According to DFT-HSE06, Fe on S's site in free-standing monolayer 2H-MoS2 (remark: the spin is unsure; such sites, shapes and spins missed their lab check) has a net spin moment (charge 0) of 4 μB.

At the DFT-HSE06 level, Si on C's site near the interface of SiO2 on the polar faces of 4H-SiC (3.0 Å into the 4H-SiC from interface 2, the C face, (000-1), of 4H-SiC against SiO2, at a site bonded to 4 Si) (remark: one site in one model) shows a net spin moment (charge state -1) of 1 μB, a length of the Si atom's shortest bond, to Si (charge state -1) of 2.172 Å, an intrinsic atomic orbital (IAO) charge of the Si atom (charge state -1) of -0.21 e and a largest Hirshfeld spin of one atom, on C (charge state -1) of 0.46 μB.

At the DFT-HSE06 level, Zr on W's site in free-standing monolayer 2H-WS2 (remark: the spin is unsure; may be a broken-symmetry spin state; such sites, shapes and spins missed their lab check) shows a net spin moment (charge 0) of 0.0 μB.

At the DFT-HSE06 level, a dangling bond on an N atom bonded to two Si atoms close to the interface of nitrided SiO₂ with Si(110) (distance from interface 2 into the Si: 0.2 Å) (remark: one site in one model; the defect moves or rebonds away from this site) shows a net spin moment (charge state 0) of 1 μB, a length of the N atom's shortest bond, to Si (charge state 0) of 1.722 Å, an intrinsic atomic orbital (IAO) charge of the N atom (charge state 0) of -1.07 e and a largest Hirshfeld spin of one atom, on Si (charge state 0) of 0.50 μB.

At the DFT-HSE06 level, V_O defect in the interface region of a-SiO₂ on a-InGaZnO₄ (0.7 Å deep in the a-InGaZnO₄ layer measured from interface 2, bonded to 1 In, 1 Si and 1 Zn) (remark: one site in one model) shows a net spin moment (charge state +2) of 0.00 μB and a shortest distance across the vacancy, Zn-In (charge state +2) of 3.46 Å.

At the DFT-HSE06 level, interstitial H near the interfaces of the Hf₀.₅Zr₀.₅O₂/SiO₂ stack on Si(001) (4.8 Å into the amorphous Hf0.5Zr0.5O2 from interface 2, the first interface of SiO2 with Hf0.5Zr0.5O2, bonded to 1 O at charge +1, bonded to 1 Hf + 2 Zr at charge -1) (remark: one site in one model) shows a net spin moment (charge state -1) of 0.00 μB, a length of the H atom's shortest bond, to Zr (charge state -1) of 2.05 Å and an intrinsic atomic orbital (IAO) charge of the H atom (charge state -1) of -0.32 e.

According to DFT-HSE06, near-interfacial oxygen vacancy in the Al₂O₃/GaN(0001) system (a-Al₂O₃/GaN(0001̄) N-face, interface 2, 4.7 Å into the a-Al₂O₃, site bonded to 3 Al) (remark: one site in one model) has a net spin moment (charge state +2) of 0.00 μB and a shortest distance across the vacancy, Al-Al (charge state +2) of 3.31 Å.

According to r2SCAN+rVV10, a single hydrogen atom on a suspended graphene membrane with one six-membered ring removed and the 6 pore-rim atoms replaced by nitrogen (in the landing configuration) (remark: the spin state depends on the k-mesh) has a net spin moment of 0.90 μB.

At the RPBE-D3(0) on r2SCAN+rVV10 geometries level, a single B atom on a pristine freestanding h-BN monolayer (at the transition state for permeation) (remark: bonds of the sheet break open; changing places with one of the sheet's atoms may be far easier) shows a net spin moment of 1 μB.

According to DFT-HSE06, near-interfacial V_O defect with one Se atom added, a-Al₂O₃ on a-InGaZnO₄ (0.6 Å into the a-Al₂O₃ from interface 1) (remark: one site in one model) has a net spin moment (charge state +1) of 1 μB, a length of the Se atom's shortest bond, to Al (charge state +1) of 2.578 Å, an intrinsic atomic orbital (IAO) charge of the Se atom (charge state +1) of -0.06 e and a largest Hirshfeld spin of one atom, on Se (charge state +1) of 0.55 μB.

At the DFT-HSE06 level, oxygen vacancy near the GeO₂/Ge(001) interface (2-coordinated site (all Ge) in amorphous GeO₂, 2.5 Å away from interface 2) (remark: one site in one model) shows a net spin moment (charge state +1) of 1 μB, a shortest distance across the vacancy, Ge-Ge (charge state +1) of 4.61 Å and a largest Hirshfeld spin of one atom, on Ge (charge state +1) of 0.55 μB.

According to DFT-HSE06, a regular Si-Si bond with added H near the interface of Si4O5N2 on Si(001) (distance from interface 1 into the Si: 1.0 Å) (remark: one site in one model; the defect moves or rebonds away from this site) has a net spin moment (charge state -1) of 0.00 μB, a length of the H atom's shortest bond, to Si (charge state -1) of 1.488 Å and an intrinsic atomic orbital (IAO) charge of the H atom (charge state -1) of -0.12 e.

At the DFT-HSE06 level, V_O defect in the interface region of a-Al₂O₃ on a-In₃GaZn₂O₈ (3-coordinated site (all In) in amorphous In₃GaZn₂O₈, 4.2 Å away from interface 2) (remark: one site in one model) shows a net spin moment (charge state 0) of 0.00 μB and a shortest distance across the vacancy, In-In (charge state 0) of 3.03 Å.

At the DFT-HSE06 level, an extra H atom on the surface of free-standing puckered monolayer SnS (remark: such sites, shapes and spins missed their lab check) shows a net spin moment (charge +1) of 0.0 μB, a distance from the H atom to its nearest neighbour, S (charge +1) of 1.35 Å, a height of the H atom above the sheet's outer atomic plane (charge +1) of 0.47 Å, a Bader charge of the H atom (charge +1) of -0.01 e, a net spin moment (charge 0) of 1 μB and a distance from the H atom to its nearest neighbour, Sn (charge 0) of 1.79 Å.

At the RPBE-D3(0) on r2SCAN+rVV10 geometries level, one oxygen atom on free-standing single-layer hexagonal BN containing a single boron vacancy (at the transition state for permeation) (remark: a lower path may be missing) shows a net spin moment of 1 μB.

At the DFT-HSE06 level, N substitutional at the O site of freestanding single-layer BiOCl (remark: such sites, shapes and spins missed their lab check) shows a net spin moment (charge +2) of 1 μB, a distance from the N atom to its nearest neighbour, O (charge +2) of 1.31 Å, a Bader charge of the N atom (charge +2) of -0.46 e, a net spin moment (charge +1) of 0.0 μB, a distance from the N atom to its nearest neighbour, O (charge +1) of 1.45 Å and a Bader charge of the N atom (charge +1) of -0.86 e.

At the DFT-HSE06 level, an N dangling bond (backed by three Ga) with S in place of the N near the interface of SiO2 on the polar faces of GaN (1.0 Å into the GaN from interface 2, the N face, (000-1), of GaN against SiO2) (remark: one site in one model) shows a net spin moment (charge state +1) of 1 μB, a length of the S atom's shortest bond, to Ga (charge state +1) of 2.271 Å, an intrinsic atomic orbital (IAO) charge of the S atom (charge state +1) of 0.04 e and a largest Hirshfeld spin of one atom, on S (charge state +1) of 0.39 μB.

At the DFT-HSE06 level, I adsorbed on free-standing single-layer h-BN (remark: such sites, shapes and spins missed their lab check) shows a net spin moment (charge +1) of 0.0 μB, a distance from the I atom to its nearest neighbour, N (charge +1) of 2.14 Å, a Bader charge of the I atom (charge +1) of 0.43 e, a net spin moment (charge 0) of 1 μB, a distance from the I atom to its nearest neighbour, N (charge 0) of 3.07 Å and a Bader charge of the I atom (charge 0) of -0.08 e.

According to DFT-HSE06, Ta_Mo–H_ad complex in free-standing monolayer 2H-MoTe₂ (remark: the same atoms are lower as another defect; may be a broken-symmetry spin state; such sites, shapes and spins missed their lab check) has a net spin moment (charge -1) of 1 μB.

According to DFT-HSE06, hydrogen interstitial close to the amorphous HfO₂/amorphous InGaZnO₄ interface (distance to interface 1 = 1.8 Å, in a-HfO₂, CN(O) = 1 at q = +1, CN(In) = 1 and CN(Zn) = 1 at q = -1) (remark: one site in one model; its depth differs with its charge) has a net spin moment (charge state -1) of 0.00 μB, a length of the H atom's shortest bond, to Zn (charge state -1) of 1.606 Å and an intrinsic atomic orbital (IAO) charge of the H atom (charge state -1) of -0.31 e.

According to DFT-HSE06, an O vacancy with added 2 H near the interface of amorphous HfO2 on amorphous InGa3Zn2O8 (2.5 Å into the amorphous InGa3Zn2O8 from interface 1) (remark: one site in one model) has a net spin moment (charge state 0) of 0.00 μB.

According to DFT-HSE06, an O vacancy decorated with NH near the interface of amorphous HfO₂ on amorphous In₂O₃ (6.5 Å into the a-In₂O₃ from interface 1) (remark: one site in one model; the passivant doesn't stay bonded at the defect) has a net spin moment (charge state +1) of 1 μB and a largest Hirshfeld spin of one atom, on N (charge state +1) of 0.83 μB.

At the HSE06+D3(BJ) level, a Se vacancy with added F near the interface of amorphous HfO2 on monolayer WSe2 (d = 1.6 Å from interface 1 into ML WSe₂) (remark: one site in one model; its depth differs with its charge) shows a net spin moment (charge state -2) of 1 μB, a length of the F atom's shortest bond, to Hf (charge state -2) of 1.926 Å, an intrinsic atomic orbital (IAO) charge of the F atom (charge state -2) of -0.52 e and a largest Hirshfeld spin of one atom, on W (charge state -2) of 0.60 μB.

According to DFT-HSE06, a vacancy of Se in free-standing monolayer WSe2 (2H) under 2% biaxial compression (remark: such sites, shapes and spins missed their lab check) has a net spin moment (charge 0) of 0.0 μB and a net spin moment (charge -1) of 1 μB.